DFT results

## gaseous GeCl2(py), name: dichloro(pyridine)germanium
ωB97M-V//ωB97X-D3(BJ) results
remark: not checked against measurements
IP_vert: 8.78 eV
adiabatic ionisation potential (AIP): 8.07 eV
EA (vertical): 0.55 eV
adiabatic electron affinity (AEA): 1.07 eV
anion vertical detachment energy: 1.42 eV

## gaseous RhMe2, name: dimethylrhodium
CCSD(T)//ωB97X-D3(BJ) results
remark: not checked against measurements
IP_vert: 8.07 eV
EA (vertical): 1.00 eV
adiabatic electron affinity (AEA): 1.09 eV
anion vertical detachment energy: 1.06 eV

## gaseous PH2, name: phosphorus dihydride
PBE0-D3(BJ)//ωB97X-D3(BJ) results
remark: not checked against measurements
IP_vert: 9.99 eV
adiabatic ionisation potential (AIP): 9.99 eV
EA (vertical): 1.12 eV
adiabatic electron affinity (AEA): 1.14 eV
anion vertical detachment energy: 1.13 eV

## gaseous Ir(NMe2), name: (dimethylamido)iridium
CCSD(T)//ωB97X-D3(BJ) results
remark: not checked against measurements
IP_vert: 7.54 eV
adiabatic electron affinity (AEA): 1.03 eV
anion vertical detachment energy: 1.17 eV

## gaseous SnCl(OH)3, name: chlorotrihydroxotin
CCSD(T)//ωB97X-D3(BJ) results
remark: not checked against measurements
IP_vert: 11.99 eV
adiabatic ionisation potential (AIP): 10.93 eV
EA (vertical): 0.47 eV
adiabatic electron affinity (AEA): 1.53 eV
anion vertical detachment energy: 3.27 eV

## gaseous Ni(CO)2(PMe3), name: dicarbonyl(trimethylphosphine)nickel
B2GP-PLYP-D3(BJ)//ωB97X-D3(BJ) results
remark: not checked against measurements; the double hybrid and the other functionals disagree
IP_vert: 8.83 eV
adiabatic ionisation potential (AIP): 8.33 eV

## gaseous MoClI, name: chloroiodomolybdenum
r²SCAN-D4//ωB97X-D3(BJ) results
remark: not checked against measurements
IP_vert: 8.27 eV
adiabatic ionisation potential (AIP): 8.24 eV
adiabatic electron affinity (AEA): 2.57 eV

## gaseous NEtMe2, name: ethyldimethylamine
CCSD(T)//ωB97X-D3(BJ) results
IP_vert: 8.43 eV
adiabatic ionisation potential (AIP): 7.69 eV